{"compound": "LaVSe4", "space_group": "P-1", "method": "r²SCAN+rVV10", "average partial charge on lanthanum by Bader partitioning [e]": 1.85, "average partial charge on vanadium by Bader partitioning [e]": 1.42, "average partial charge on selenium by Bader partitioning [e]": -0.82}
{"compound": "CuZrY", "space_group": "Cmcm", "method": "r2SCAN", "average partial charge on yttrium by Bader partitioning [e]": 1.45, "average partial charge on zirconium by Bader partitioning [e]": 0.21, "average partial charge on copper by Bader partitioning [e]": -1.66}
{"compound": "Ge₃O₄", "space_group": "Pbam", "method": "r2SCAN", "average partial charge on germanium by Bader partitioning [e]": 1.72, "average partial charge on oxygen by Bader partitioning [e]": -1.29}
{"compound": "Al₂SrSi₂", "space_group": "P6₃/mmc", "method": "r2SCAN", "average partial charge on strontium by Bader partitioning [e]": 1.38, "average partial charge on aluminum by Bader partitioning [e]": 1.82, "average partial charge on silicon by Bader partitioning [e]": -2.51}
{"compound": "CrMnCo2", "space_group": "P4/mmm", "method": "r2SCAN", "average partial charge on chromium by Bader partitioning [e]": 0.64, "average partial charge on manganese by Bader partitioning [e]": 0.46, "average partial charge on cobalt by Bader partitioning [e]": -0.55}
{"compound": "MnNi9In2", "space_group": "P4/mmm", "method": "r2SCAN", "average partial charge on manganese by Bader partitioning [e]": 0.68, "average partial charge on nickel by Bader partitioning [e]": -0.19, "average partial charge on indium by Bader partitioning [e]": 0.53}
{"compound": "RuCePO", "space_group": "P4/nmm", "method": "r2SCAN", "average partial charge on cerium by Bader partitioning [e]": 2.04, "average partial charge on ruthenium by Bader partitioning [e]": -0.18, "average partial charge on phosphorus by Bader partitioning [e]": -0.56, "average partial charge on oxygen by Bader partitioning [e]": -1.30}
{"compound": "NaCoMnSe3", "space_group": "P21/m", "method": "r2SCAN", "average partial charge on sodium by Bader partitioning [e]": 0.87, "average partial charge on cobalt by Bader partitioning [e]": 0.71, "average partial charge on manganese by Bader partitioning [e]": 1.17, "average partial charge on selenium by Bader partitioning [e]": -0.92}
{"compound": "AgGaSiSe4", "space_group": "I-4", "method": "r²SCAN+rVV10", "average partial charge on silver by Bader partitioning [e]": 0.32, "average partial charge on gallium by Bader partitioning [e]": 1.07, "average partial charge on silicon by Bader partitioning [e]": 2.18, "average partial charge on selenium by Bader partitioning [e]": -0.89}
{"compound": "Ag14ZnSi", "space_group": "Amm2", "method": "r2SCAN", "average partial charge on silver by Bader partitioning [e]": -0.02, "average partial charge on zinc by Bader partitioning [e]": 0.33, "average partial charge on silicon by Bader partitioning [e]": -0.03}
{"compound": "Ga₂SrSi₂", "space_group": "I4/mmm", "method": "r2SCAN", "average partial charge on strontium by Bader partitioning [e]": 1.39, "average partial charge on gallium by Bader partitioning [e]": -0.15, "average partial charge on silicon by Bader partitioning [e]": -0.55}
{"compound": "AgNi₁₂Sb₃", "space_group": "P4/mmm", "method": "r2SCAN", "average partial charge on nickel by Bader partitioning [e]": -0.07, "average partial charge on silver by Bader partitioning [e]": -0.17, "average partial charge on antimony by Bader partitioning [e]": 0.33}
{"compound": "Cu₄MgSr₂Ge₃", "space_group": "P4̄m2", "method": "r2SCAN", "average partial charge on strontium by Bader partitioning [e]": 1.36, "average partial charge on magnesium by Bader partitioning [e]": 1.46, "average partial charge on copper by Bader partitioning [e]": -0.50, "average partial charge on germanium by Bader partitioning [e]": -0.72}
{"compound": "TlCu3Se2", "space_group": "C2/m", "method": "r2SCAN", "average partial charge on thallium by Bader partitioning [e]": 0.57, "average partial charge on copper by Bader partitioning [e]": 0.31, "average partial charge on selenium by Bader partitioning [e]": -0.75}
{"compound": "PdRh₂ScB", "space_group": "P4/mmm", "method": "r2SCAN", "average partial charge on scandium by Bader partitioning [e]": 1.71, "average partial charge on rhodium by Bader partitioning [e]": -0.61, "average partial charge on palladium by Bader partitioning [e]": -0.53, "average partial charge on boron by Bader partitioning [e]": 0.04}
{"compound": "VTlFr₂F₆", "space_group": "R3̄m", "method": "r²SCAN+U", "average partial charge on francium by Bader partitioning [e]": 0.93, "average partial charge on thallium by Bader partitioning [e]": 0.88, "average partial charge on vanadium by Bader partitioning [e]": 2.11, "average partial charge on fluorine by Bader partitioning [e]": -0.81}
{"compound": "AlFe₂", "space_group": "Pnma", "method": "r2SCAN", "average partial charge on iron by Bader partitioning [e]": -0.68, "average partial charge on aluminum by Bader partitioning [e]": 1.37}
{"compound": "Ba7H12I2", "space_group": "P-6", "method": "r2SCAN", "average partial charge on barium by Bader partitioning [e]": 1.45, "average partial charge on hydrogen by Bader partitioning [e]": -0.72, "average partial charge on iodine by Bader partitioning [e]": -0.76}
{"compound": "Sr2GdOsO6", "space_group": "P21/c", "method": "r2SCAN", "average partial charge on strontium by Bader partitioning [e]": 1.62, "average partial charge on gadolinium by Bader partitioning [e]": 2.10, "average partial charge on osmium by Bader partitioning [e]": 2.35, "average partial charge on oxygen by Bader partitioning [e]": -1.28}
{"compound": "MnMgP", "space_group": "Pnma", "method": "r2SCAN", "average partial charge on magnesium by Bader partitioning [e]": 1.63, "average partial charge on manganese by Bader partitioning [e]": 0.38, "average partial charge on phosphorus by Bader partitioning [e]": -2.01}
{"compound": "LaPdCuAl5", "space_group": "Imm2", "method": "r2SCAN", "average partial charge on lanthanum by Bader partitioning [e]": 1.46, "average partial charge on palladium by Bader partitioning [e]": -3.60, "average partial charge on copper by Bader partitioning [e]": -2.64, "average partial charge on aluminum by Bader partitioning [e]": 0.96}
{"compound": "Cr3TeO8", "space_group": "P63mc", "method": "r²SCAN+U", "average partial charge on chromium by Bader partitioning [e]": 1.94, "average partial charge on tellurium by Bader partitioning [e]": 3.39, "average partial charge on oxygen by Bader partitioning [e]": -1.15}
{"compound": "AlZn₅", "space_group": "C2/m", "method": "r2SCAN", "average partial charge on zinc by Bader partitioning [e]": -0.12, "average partial charge on aluminum by Bader partitioning [e]": 0.61}
{"compound": "Al₂Y₂La", "space_group": "P4/mbm", "method": "r2SCAN", "average partial charge on lanthanum by Bader partitioning [e]": 0.55, "average partial charge on yttrium by Bader partitioning [e]": 1.29, "average partial charge on aluminum by Bader partitioning [e]": -1.57}